Formula  Symmetry  System  Theory  Remark  Result
AlAs₄In₃  Pm, no. 6  Al-site Cd (Cd_Al) (site 1 of 2), 1 in 4  r2SCAN+D3(BJ)-ATM  -  calculated HOMO-LUMO gap 0.000 eV
Cl₅CoCs₃  I4/mcm, no. 140  Cl-site Se (Se_Cl) (next to 1 Co), 1 in 20  r2SCAN+rVV10  -  calculated HOMO-LUMO gap 0.874 eV
Al8PAs3Sb4  Pm  neutral Sb vacancy (site 4 of 4), 32-atom cell  PBEsol+D3(BJ)  -  calculated HOMO-LUMO gap 0.000 eV
cesium nitrite  P3₁21, no. 152  -  DFT (PBEsol)  -  calculated HOMO-LUMO gap 2.312 eV
Ca₂O₈Ru₃  P1, no. 1  Ru-site Ir (Ir_Ru) (site 2 of 3), 1 in 6  DFT-LDA  doubtful: the moment doesn't fit the electron count, so bands are partly filled on this k-mesh  calculated HOMO-LUMO gap 0.000 eV
H2CuSe2O6  P21/c  Al substituting for Cu, 1 in 4  DFT (r2SCAN)  not the ground state  calculated HOMO-LUMO gap 0.000 eV
wurtzite-stannite Cu₂HgSe₄Si  -  -  WC  -  calculated HOMO-LUMO gap 0.169 eV
B₂GaInN₄  I-42m, no. 121  neutral In vacancy (V_In), 32-atom cell  DSH  -  calculated HOMO-LUMO gap 0.000 eV; net magnetic moment of the simulation cell (spin only) 3 Bohr magnetons; highest spin magnetic moment among all atomic sites 0.555 Bohr magnetons
Pb₂SSe  P4mm, no. 99  S-site N (N_S), 1 in 8  DFT (PBEsol)  -  calculated HOMO-LUMO gap 0.000 eV
Cd₃Mg₃Se₈Zn₂  P-4, no. 81  Cd-site Sb (Sb_Cd) (site 2 of 2), 1 in 6  HISS  -  calculated HOMO-LUMO gap 0.000 eV
wolframite-type scandium tantalate  -  O-site C (C_O) (next to 2 Sc and 1 Ta), 1 in 16  HISS  -  calculated HOMO-LUMO gap 3.180 eV; net magnetic moment of the simulation cell (spin only) 2 Bohr magnetons; highest spin magnetic moment among all atomic sites 1.116 Bohr magnetons
SrTaNO2  I4cm  C substituting for N, 1 in 8  r2SCAN0  -  calculated HOMO-LUMO gap 2.175 eV; net magnetic moment of the simulation cell (spin only) 1 Bohr magnetons; highest spin magnetic moment among all atomic sites 0.367 Bohr magnetons
Ga3As2Sb  P-4m2  neutral Sb vacancy, 24-atom cell  DFT (r2SCAN)  -  calculated HOMO-LUMO gap 0.000 eV
Co₂Si₃W  P-4m2, no. 115  neutral Co vacancy (V_Co), 24-atom cell  mBJ  -  calculated HOMO-LUMO gap 0.000 eV
Cd3Hg2Se2Te3  Cm  V substituting for Cd (next to 4 Te), 1 in 9  hybrid DFT (HSE06)  -  calculated HOMO-LUMO gap 0.308 eV; net magnetic moment of the simulation cell (spin only) 3 Bohr magnetons; highest spin magnetic moment among all atomic sites 2.643 Bohr magnetons
chalcopyrite cadmium silicon arsenide  -  Cd-site Pb (Pb_Cd), 1 in 8  DFT (r2SCAN)  -  calculated HOMO-LUMO gap 0.000 eV
Cu2CdSnTe4  I-42m  Ir substituting for Cd, 1 in 4  r2SCAN+D3(BJ)  -  calculated HOMO-LUMO gap 0.000 eV
CdIn7P4As3Sb  P1  middle pair  DFT-LDA  -  calculated HOMO-LUMO gap 0.000 eV
Cd2Hg3S3Se2  Imm2  -  DFT-LDA  -  calculated HOMO-LUMO gap 0.030 eV
In₃NP₂  I-4m2, no. 119  P-site O (O_P), 1 in 10  DFT (r2SCAN)  -  calculated HOMO-LUMO gap 0.000 eV
Ag2CdSiSe4  I-42m  Pt substituting for Ag, 1 in 8  r2SCANh  -  calculated HOMO-LUMO gap 0.000 eV
In4GaP4Sb  Cm  Se substituting for P (site 2 of 4), 1 in 12  optB88-vdW  -  calculated HOMO-LUMO gap 0.000 eV
KO₈S₂V  R-3, no. 148  O-site N (N_O) (4-fold site), 1 in 32  hybrid DFT (HSE06)  -  calculated HOMO-LUMO gap 0.543 eV; net magnetic moment of the simulation cell (spin only) 7 Bohr magnetons; highest spin magnetic moment among all atomic sites 1.868 Bohr magnetons
As₆GaIn₆N  Cm, no. 8  -  hybrid DFT (HSE06)  -  calculated HOMO-LUMO gap 0.051 eV
Ge₁₃SiSn₂  P3m1, no. 156  neutral antisite Si on the Ge sublattice (Si_Ge) (site 12 of 13), 48-atom cell  vdW-DF-cx  -  calculated HOMO-LUMO gap 0.000 eV
Al2B4N5As  Cm  neutral Al vacancy (site 1 of 2), 24-atom cell  OFR2  -  calculated HOMO-LUMO gap 0.000 eV
Al₂CNb₃  P4₁32, no. 213  Nb-site Sc (Sc_Nb), 1 in 12  OFR2  -  calculated HOMO-LUMO gap 0.000 eV
HfSe₄Ti  Imma, no. 74  neutral interstitial F atom (Fᵢ), 24-atom cell  hybrid DFT (HSE06)  -  calculated HOMO-LUMO gap 0.000 eV
ReSTe  F-43m, no. 216  Re-site Rh (Rh_Re), 1 in 16  TASK  -  calculated HOMO-LUMO gap 0.186 eV
In₄O₉PZn₄  Cm, no. 8  far pair  DFT (PBEsol)  doubtful: the moment doesn't fit the electron count, so bands are partly filled on this k-mesh  calculated HOMO-LUMO gap 0.000 eV
La3CrAlS7  P63  neutral S interstitial, 24-atom cell  r2SCANh  doubtful: the cells may differ in a second way, such as a distortion that only some of them made, so their differences needn't come from the stated change  calculated HOMO-LUMO gap 1.390 eV
α-lead(II) oxide  P4/nmm, no. 129  Pb-site Ru (Ru_Pb), 1 in 16  HISS  -  calculated HOMO-LUMO gap 1.488 eV; net magnetic moment of the simulation cell (spin only) 2 Bohr magnetons